Hf2SnSe6 (P-3m1), +1.5% equibiaxial strain in (0001), other strain components zero | PET-MAD-S 1.6+D3(BJ) (machine-learned potential) (remark: without LO-TO splitting) | ω_max(Γ): 261 cm⁻¹
Ag2CdSiSe4 (I-42m), +1% uniaxial deformation along [001], cell otherwise fixed | DFT (PBEsol) (remark: without LO-TO splitting) | ω_max(Γ): 396 cm⁻¹
PtSi4C4Sn (P3m1), +0.5% (11-20) biaxial strain | DFT (PBEsol) (remark: without LO-TO splitting) | ω_max(Γ): 882 cm⁻¹
In3GaP3As (Amm2) | MACE-MPA-0 (machine-learned potential) (remark: without LO-TO splitting) | ω_max(Γ): 328 cm⁻¹
CuAgCdSiTe4 (I-4) | PET-OMat-S (machine-learned potential) (remark: without LO-TO splitting) | ω_max(Γ): 332 cm⁻¹
Mg3Pd6Ag2Au (C2/m), +1.6% (001) biaxial strain | EAM (force field) (remark: doubtful: it relaxed to a cell whose proportions differ from the given one's by over 8%; without LO-TO splitting) | ω_max(Γ): 335 cm⁻¹
InGa3AlP5 (R3m), lattice parameters set to InGa3AlAs5 values | SevenNet-l3i5 (machine-learned potential) (remark: without LO-TO splitting) | ω_max(Γ): 356 cm⁻¹
MgLaSn2 (P4/mmm) | DFT (PBEsol) (remark: without LO-TO splitting) | ω_max(Γ): 194 cm⁻¹